Simulation summary

Y2GeMoO8 [I-4] / DFT-HSE06 (remark: without LO-TO splitting) / highest optical phonon frequency at Γ: 917 cm^-1